Computed values

crystal; space group; case; theory; remark; result
Ag3NaGe2O6; P1; -; DFT-HSE06; -; "theoretical least direct gap 2.16 eV; theoretical band gap with spin-orbit coupling 1.76 eV"
GaIr4Fe2Li; Pmm2; neutral missing Fe atom; DFT-r2SCAN; -; change of the net moment by a vacancy 3.61 μB
Sc13TlTe20; C2/m; -; r²SCAN+rVV10; -; "mean surface energy of the equilibrium shape 0.29 J/m²; share of the equilibrium shape on its main form of face 63 %; flatness of the equilibrium shape 3.65; elongation of the equilibrium shape 1.05; sphericity of the equilibrium shape 0.67; formation energy of a 5 nm particle -1.257 eV per atom"
TiCrNaO4; Pmmn; -; DFT-r2SCAN; -; "shear modulus 46 GPa; Young's modulus 118 GPa"
PbSrTlCsF6; Cmcm; -; PBE0; -; energy of formation -2.79 eV per atom
Sb2AsS2; C2/m; -; r²SCAN+D4; -; "shear modulus 21 GPa; Young's modulus 52 GPa"
Cd3Hg2CaF12; Pmm2; -; a fit to the RPA's screening (on r²SCAN's bands); -; inverse range of the screening 1.44 Å⁻¹
AgVMoO5(TeO3); P21/c; -; DFT-r2SCAN; -; theoretical least direct gap 2.84 eV
SnMg2SrKSb; P4/nmm; -; a learned potential, on a structure that the potential relaxed and DFT didn't; -; "volume by a learned potential, on a structure that it relaxed and DFT didn't 30.26 Å³ per atom; formation energy by a learned potential, on a structure that it relaxed and DFT didn't -0.677 eV per atom; energy above rivals by a learned potential, on a structure that it relaxed and DFT didn't 9 meV per atom"
AlZnAg; P-3m1; (10-12) slab; DFT-r2SCAN; -; work function 4.34 eV
OsSi2P4; Cc; (011) slab; DFT-r2SCAN; may be polar; surface energy 1.44 J/m²
antifluorite Be2Si; -; -; DFT-r2SCAN; -; volume 12.3 Å³ per atom